First-principles data

- monoclinic zirconium oxide, Sr_Zr–Ta_Zr, charge 0, spin 1/2, about C1 symmetry, nucleus: Sr with 7 O at 2.33 to 2.47 Å, part of the defect, 2.38 Å from the atom with the most spin: DD-PBE0 on HSE06 geometries (remark: this charge is never the stable one; the isotropic part lacks core polarization) isotropic ⁸⁷Sr hyperfine coupling a -16.1 MHz, axial ⁸⁷Sr hyperfine coupling b (A∥ = a + 2b) -5.13 MHz